According to r2SCAN+rVV10 with independent particles and G0W0's gap, MgTeCl6 (P-31m, #162) has a high-frequency dielectric constant ε_∞ in the independent-particle approximation of 3.45, an Abbe's number of 28.8, a spread of the absorption onset energy E_onset between polarisations of 0.03 eV, a theoretical maximum solar cell efficiency for a film 500 nm thick of 0.0 % and an absorption coefficient at 230 nm of 0.00 per μm.
According to r2SCAN with independent particles and HSE06's gap, BaHf2SnO6 (R3m) has a high-frequency dielectric constant ε_∞ in the independent-particle approximation of 4.60, an Abbe's number of 26.2, a spread of the absorption onset energy E_onset between polarisations of 0.00 eV and an absorption coefficient at 589 nm of 0.00 per μm.
At the r2SCAN+rVV10 with independent particles and HSE06's gap level, MgAl2Te4 (R-3m, #166) shows a high-frequency dielectric constant ε_∞ in the independent-particle approximation of 7.09, a theoretical maximum solar cell efficiency for a film 500 nm thick of 16.0 % and an absorption coefficient at 589 nm of 1.01 per μm.
At the r2SCAN+rVV10 with independent particles and HSE06's gap level, KInBr2 (R-3m, #166) shows a high-frequency dielectric constant ε_∞ in the independent-particle approximation of 3.80, an Abbe's number of 14.9, a spread of the absorption onset energy E_onset between polarisations of 0.54 eV, a theoretical maximum solar cell efficiency for a film 500 nm thick of 1.0 % and an absorption coefficient at 589 nm of 0.00 per μm.
According to r2SCAN with independent particles and G0W0's gap, wolframite indium niobate has a high-frequency dielectric constant ε_∞ in the independent-particle approximation of 4.51.
According to r2SCAN with independent particles and r2SCAN's gap, Ba3Zn2As2O2 (R-3m, #166) has a high-frequency dielectric constant ε_∞ in the independent-particle approximation of 8.42 and a spread of the absorption onset energy E_onset between polarisations of 0.77 eV.
At the r2SCAN+rVV10 with independent particles and r2SCAN+rVV10's gap level, Cs2RbAg3As2 (R-3m, #166) shows a high-frequency dielectric constant ε_∞ in the independent-particle approximation of 7.48 and a spread of the absorption onset energy E_onset between polarisations of 0.18 eV.
According to r2SCAN+rVV10 with independent particles and r2SCAN+rVV10's gap, ordered SnTe0.5Se1.5 (P-3m1, #164) has a high-frequency dielectric constant ε_∞ in the independent-particle approximation of 12.24 and a spread of the absorption onset energy E_onset between polarisations of 0.11 eV.
At the r2SCAN+rVV10 with independent particles and HSE06's gap level, InSn2Cl5 (P21/c) shows a high-frequency dielectric constant ε_∞ in the independent-particle approximation of 5.01, an Abbe's number of 13.4, a spread of the absorption onset energy E_onset between polarisations of 0.24 eV and an absorption coefficient at 589 nm of 0.00 per μm.
At the r2SCAN+rVV10 with independent particles and r2SCAN+rVV10's gap level, MgIn2SnP4 (I-4) shows a high-frequency dielectric constant ε_∞ in the independent-particle approximation of 9.35 and a spread of the absorption onset energy E_onset between polarisations of 0.06 eV.
At the r2SCAN+rVV10 with independent particles and HSE06's gap level, Rb2Te2 (Pbam, #55) (gap: HSE06, wavelength: 500, thickness: 500) shows a high-frequency dielectric constant ε_∞ in the independent-particle approximation of 5.66.
At the r2SCAN with independent particles and r2SCAN's gap level, Cs2CaPbH6 (P4/mmm, #123) shows a high-frequency dielectric constant ε_∞ in the independent-particle approximation of 11.14 and a spread of the absorption onset energy E_onset between polarisations of 1.89 eV.